Within r²SCAN molecular dynamics, one impact of a neutral 35 eV Ar atom on rearranged form of amorphous SiO2 with F (incident along the normal, aimed at a point 0.1 Å from the highest atom, which is F, on a line that passes 0.10 Å from F 0.8 Å above the top and 1.02 Å from Si 0.4 Å below the top, slab at 0 K, depths below the host's highest atom, negative above it) (remark: the total energy wasn't well conserved; one trajectory, not a mean; a learned potential made the glass) is found to have a potential energy change ΔV at 1 fs along the trajectory of 0.00 eV, a potential energy change ΔV at 6 fs along the trajectory of 0.15 eV, a potential energy change ΔV at 11 fs along the trajectory of 2.17 eV, a potential energy change ΔV at 16.6 fs along the trajectory of 12.44 eV, a potential energy change ΔV at 18 fs along the trajectory of 14.14 eV and a potential energy change ΔV at 30.6 fs along the trajectory of 9.59 eV.